{"compound": "Co3Ni on amorphous HfO2", "method": "r²SCAN", "remark": "a learned potential made the glass; this method failed a lab check: effective work function on HfO₂", "eWF [eV]": 4.309}